Simulation summary

Task: estimate the r²SCAN result for La4Rh2Sn in Cc, no. 9.
Answer: calculated band gap 0.00 eV

Task: estimate the HSE result for La3CoInS7 in P6_3, no. 173.
Answer: calculated band gap 2.17 eV

Task: estimate the HSE result for In2Ti3S6 in P-1, no. 2.
Answer: calculated band gap 0.54 eV

Task: estimate the r²SCAN result for CaPt3Al6 in P2_1/m, no. 11.
Answer: calculated band gap 0.00 eV

Q: What does r²SCAN+rVV10 give for Rb2Y2NpS6 in C2/m, no. 12?
A: The calculated band gap is 1.52 eV.

Q: What does HSE give for K2Cu3CdF12 in R-3m?
A: The calculated band gap is 0.00 eV.

Task: estimate the HSE result for Pb2ZnCoO6 in R3.
Answer: calculated band gap 0.33 eV

Q: What does HSE give for NaGaCl3 in P21/c?
A: The calculated band gap is 5.24 eV.

Task: estimate the HSE result for Mn2P3O10 in P-1.
Answer: calculated band gap 2.52 eV

Task: estimate the r²SCAN result for Fe2CoPdPt4 in P4mm, no. 99.
Answer: calculated band gap 0.00 eV

Q: What does HSE give for Rb3Li2PdF9 in P-3m1, no. 164?
A: The calculated band gap is 3.81 eV.

Q: What does HSE give for CuMn2F9 in P-3m1, no. 164?
A: The calculated band gap is 0.00 eV.